1. Nb$_3$Mo$_3$PtAl (space group R3), neutral $\mathrm{Va_{Pt}}$, relative to the pure elements, supercell of 32 atoms: PET-MAD-S 1.6 (machine-learned potential) energy of formation 4.70 eV
2. SrCuGe3 (space group Fmm2): MACE-MPA-0 (machine-learned potential) cell volume per atom 20.8 Å³/atom
3. Pd$_2$Ag$_7$ (space group P-31m), $\mathrm{In_{Ag}}$ (next to 10 Ag and 2 Pd), 1/21 substitution: PET-OMat-S (machine-learned potential) substitutional energy -0.42 eV
4. NiGaSn (space group F-43m), neutral $\mathrm{Sn_{i}}$, 24-atom supercell: DFT (PBEsol) electronic DOS in a window of about ±0.4 eV centered on the Fermi energy 0.356 states/eV per atom
5. Y$_5$RhPd$_4$ (space group P4/mmm), (1 0 1) slab, 10.1-Å-thick slab: HSE06 hybrid DFT calculated bandgap 0.00 eV
6. Ba$_4$PdP$_2$ (space group I-42d), $\mathrm{Ir_{Pd}}$, 1/4 substitution: r2SCAN meta-GGA (remark: doubtful) substitutional energy 1.92 eV
7. VNbO$_4$ (space group C2/m), (1 1 0) slab, 11.0-Å-thick slab: r²SCAN+D3(BJ)-ATM calculated bandgap 0.65 eV
8. PtNiCu$_6$ (space group C2/m), neutral $\mathrm{Ni_{Pt}}$, relative to the pure elements, supercell of 32 atoms: HSE06 hybrid DFT (remark: doubtful: it includes the strain energy of another functional's geometry) energy of formation 0.80 eV
9. Ga$_3$Al$_2$P$_4$Sb (space group C2): MACE-MPA-0+D3(BJ) (machine-learned potential) cell volume per atom 21.7 Å³/atom
10. Sc3CoIn2 (space group P4/mmm), (110) surface, 4.5 Å film: r²SCAN+rVV10 work function 3.85 eV
11. Ti2Te (space group I4/mmm), Hf substituting for Ti, 1 in 18: DFT (PBEsol) electronic DOS in a window of about ±0.4 eV centered on the Fermi energy 0.883 states/eV per atom
12. Ta$_2$NbRu$_4$Co$_5$ (space group Pm): HISS electronic DOS in a window of about ±0.4 eV centered on the Fermi energy 0.564 states/eV per atom